First-principles data

Task: estimate the r2SCAN + spin-orbit coupling result for electrons in CdAl4Sb4S (space group R3m) (remark: The undoped crystal's own electrons and holes change the coefficient by 10 μV/K or more up to 10¹⁸ per cm³ at 900 K, and the second set's often at heavier doping and lower temperature too. Those values hang on the gap, and on giving electrons and holes the same relaxation time. r2SCAN usually makes a gap too narrow. HSE06 gives these bands a gap of 1.14 eV).
Answer: 900 K Seebeck coefficient when doped to 1e+18 carriers per cubic centimeter -434 μV K⁻¹, 900 K Seebeck coefficient when doped to 1e+19 carriers per cubic centimeter -256 μV K⁻¹ and 900 K Seebeck coefficient when doped to 1e+20 carriers per cubic centimeter -117 μV K⁻¹

Q: What does r2SCAN + spin-orbit coupling give for electrons in Lu2TiO5 (space group Cmcm) (remark: The electrons are so heavy that they may hop rather than move in bands, which the calculation assumes)?
A: The 900 K Seebeck coefficient when doped to 1e+18 carriers per cubic centimeter is -862 μV K⁻¹, the 900 K Seebeck coefficient when doped to 1e+19 carriers per cubic centimeter is -663 μV K⁻¹, the 900 K Seebeck coefficient when doped to 1e+20 carriers per cubic centimeter is -465 μV K⁻¹ and the 900 K Seebeck coefficient when doped to 1e+21 carriers per cubic centimeter is -265 μV K⁻¹.

Task: estimate the r2SCAN + spin-orbit coupling result for electron carriers in vimsite (CaB2O2(OH)4).
Answer: 900 K Seebeck coefficient when doped to 1e+18 carriers per cubic centimeter -562 μV K⁻¹, 900 K Seebeck coefficient when doped to 1e+19 carriers per cubic centimeter -365 μV K⁻¹ and 900 K Seebeck coefficient when doped to 1e+20 carriers per cubic centimeter -179 μV K⁻¹

Q: What does r2SCAN + spin-orbit coupling give for holes in YbZn2Sb2 (space group P-3m1) (remark: The undoped crystal's own electrons and holes change the coefficient by 10 μV/K or more up to 10²¹ per cm³ at 300 K, up to 10²¹ at 600 K and up to 10²¹ at 900 K, and the second set's often at heavier doping and lower temperature too. Those values, of which some even have their sign reversed, hang on the overlap, and on giving electrons and holes the same relaxation time. r2SCAN can close a real gap)?
A: The 900 K Seebeck coefficient when doped to 1e+18 carriers per cubic centimeter is -70 μV K⁻¹, the 900 K Seebeck coefficient when doped to 1e+19 carriers per cubic centimeter is -70 μV K⁻¹, the 900 K Seebeck coefficient when doped to 1e+20 carriers per cubic centimeter is -71 μV K⁻¹ and the 900 K Seebeck coefficient when doped to 1e+21 carriers per cubic centimeter is -77 μV K⁻¹.

Q: What does r2SCAN + spin-orbit coupling give for holes in Zn2TiO4 (space group Fd-3m)?
A: The 900 K Seebeck coefficient when doped to 1e+18 carriers per cubic centimeter is 842 μV K⁻¹, the 900 K Seebeck coefficient when doped to 1e+19 carriers per cubic centimeter is 644 μV K⁻¹, the 900 K Seebeck coefficient when doped to 1e+20 carriers per cubic centimeter is 446 μV K⁻¹ and the 900 K Seebeck coefficient when doped to 1e+21 carriers per cubic centimeter is 256 μV K⁻¹.

Task: estimate the r2SCAN + spin-orbit coupling result for holes in YAg(CO3)2 (space group C2/c) (remark: The holes are so heavy that they may hop rather than move in bands, which the calculation assumes).
Answer: 900 K Seebeck coefficient when doped to 1e+18 carriers per cubic centimeter 844 μV K⁻¹, 900 K Seebeck coefficient when doped to 1e+19 carriers per cubic centimeter 646 μV K⁻¹, 900 K Seebeck coefficient when doped to 1e+20 carriers per cubic centimeter 447 μV K⁻¹ and 900 K Seebeck coefficient when doped to 1e+21 carriers per cubic centimeter 245 μV K⁻¹

Task: estimate the r2SCAN + spin-orbit coupling result for electron carriers in Sr2SiS4 (space group P21/m).
Answer: 900 K Seebeck coefficient when doped to 1e+18 carriers per cubic centimeter -643 μV K⁻¹, 900 K Seebeck coefficient when doped to 1e+19 carriers per cubic centimeter -446 μV K⁻¹, 900 K Seebeck coefficient when doped to 1e+20 carriers per cubic centimeter -253 μV K⁻¹ and 900 K Seebeck coefficient when doped to 1e+21 carriers per cubic centimeter -100 μV K⁻¹

Q: What does HSE06 + spin-orbit coupling give for holes in BaCaMgAs2 (space group Cmc21)?
A: The 900 K Seebeck coefficient when doped to 1e+18 carriers per cubic centimeter is 578 μV K⁻¹, the 900 K Seebeck coefficient when doped to 1e+19 carriers per cubic centimeter is 383 μV K⁻¹, the 900 K Seebeck coefficient when doped to 1e+20 carriers per cubic centimeter is 203 μV K⁻¹ and the 900 K Seebeck coefficient when doped to 1e+21 carriers per cubic centimeter is 82 μV K⁻¹.

Task: estimate the r2SCAN + spin-orbit coupling result for electron carriers in SrPtGe (space group P213) (remark: The undoped crystal's own electrons and holes change the coefficient by 10 μV/K or more up to 10²¹ per cm³ at 300 K, up to 10²¹ at 600 K and up to 10²¹ at 900 K, and the second set's often at heavier doping and lower temperature too. Those values, of which some even have their sign reversed, hang on the overlap, and on giving electrons and holes the same relaxation time. HSE06 gives these bands no gap).
Answer: 900 K Seebeck coefficient when doped to 1e+18 carriers per cubic centimeter 21 μV K⁻¹, 900 K Seebeck coefficient when doped to 1e+19 carriers per cubic centimeter 21 μV K⁻¹, 900 K Seebeck coefficient when doped to 1e+20 carriers per cubic centimeter 21 μV K⁻¹ and 900 K Seebeck coefficient when doped to 1e+21 carriers per cubic centimeter 20 μV K⁻¹

Task: estimate the r2SCAN + spin-orbit coupling result for electron carriers in Al2Ge2O7 (space group C2/c).
Answer: 900 K Seebeck coefficient when doped to 1e+18 carriers per cubic centimeter -521 μV K⁻¹, 900 K Seebeck coefficient when doped to 1e+19 carriers per cubic centimeter -325 μV K⁻¹ and 900 K Seebeck coefficient when doped to 1e+20 carriers per cubic centimeter -146 μV K⁻¹

Task: estimate the HSE06 + spin-orbit coupling result for electrons in ZnPtF6 (space group R-3).
Answer: 900 K Seebeck coefficient when doped to 1e+18 carriers per cubic centimeter -819 μV K⁻¹, 900 K Seebeck coefficient when doped to 1e+19 carriers per cubic centimeter -620 μV K⁻¹, 900 K Seebeck coefficient when doped to 1e+20 carriers per cubic centimeter -422 μV K⁻¹ and 900 K Seebeck coefficient when doped to 1e+21 carriers per cubic centimeter -226 μV K⁻¹

Q: What does HSE06 + spin-orbit coupling give for electron carriers in Hg(NO3)I (space group Pnma)?
A: The 900 K Seebeck coefficient when doped to 1e+18 carriers per cubic centimeter is -711 μV K⁻¹, the 900 K Seebeck coefficient when doped to 1e+19 carriers per cubic centimeter is -513 μV K⁻¹, the 900 K Seebeck coefficient when doped to 1e+20 carriers per cubic centimeter is -315 μV K⁻¹ and the 900 K Seebeck coefficient when doped to 1e+21 carriers per cubic centimeter is -122 μV K⁻¹.

Q: What does HSE06 + spin-orbit coupling give for electrons in Cs2PdI2Cl4 (space group I4/mmm)?
A: The 900 K Seebeck coefficient when doped to 1e+18 carriers per cubic centimeter is -646 μV K⁻¹, the 900 K Seebeck coefficient when doped to 1e+19 carriers per cubic centimeter is -449 μV K⁻¹, the 900 K Seebeck coefficient when doped to 1e+20 carriers per cubic centimeter is -256 μV K⁻¹ and the 900 K Seebeck coefficient when doped to 1e+21 carriers per cubic centimeter is -76 μV K⁻¹.

Q: What does HSE06 + spin-orbit coupling give for electron carriers in Ca3WO6 (space group C2/m)?
A: The 900 K Seebeck coefficient when doped to 1e+18 carriers per cubic centimeter is -760 μV K⁻¹, the 900 K Seebeck coefficient when doped to 1e+19 carriers per cubic centimeter is -562 μV K⁻¹, the 900 K Seebeck coefficient when doped to 1e+20 carriers per cubic centimeter is -364 μV K⁻¹ and the 900 K Seebeck coefficient when doped to 1e+21 carriers per cubic centimeter is -174 μV K⁻¹.

Task: estimate the r2SCAN + spin-orbit coupling result for holes in brushite (CaHPO4·2H2O) (remark: The holes are so heavy that they may hop rather than move in bands, which the calculation assumes).
Answer: 900 K Seebeck coefficient when doped to 1e+18 carriers per cubic centimeter 842 μV K⁻¹, 900 K Seebeck coefficient when doped to 1e+19 carriers per cubic centimeter 644 μV K⁻¹, 900 K Seebeck coefficient when doped to 1e+20 carriers per cubic centimeter 445 μV K⁻¹ and 900 K Seebeck coefficient when doped to 1e+21 carriers per cubic centimeter 244 μV K⁻¹

Q: What does HSE06 + spin-orbit coupling give for electron carriers in K3Na2LiTeO6 (space group Cc)?
A: The 900 K Seebeck coefficient when doped to 1e+18 carriers per cubic centimeter is -535 μV K⁻¹, the 900 K Seebeck coefficient when doped to 1e+19 carriers per cubic centimeter is -339 μV K⁻¹ and the 900 K Seebeck coefficient when doped to 1e+20 carriers per cubic centimeter is -157 μV K⁻¹.